DFT-r2SCAN gives CsH2N [P2_1/m, #11] a static dielectric constant κ of 16.4.